First-principles data

formula & space group & method & result \\
\hline
K3PaNb2O9 & P-3m1, No. 164 & r²SCAN shifted to the HSE06 gap & refractive index at 589 nm (across c) 2.21; refractive index at 589 nm (along c) 2.20 \\
CrUS4 & P2/m, No. 10 & r²SCAN+rVV10 & other spins edge below the valence band top 0.31 eV; other spins edge above the conduction band bottom 0.57 eV \\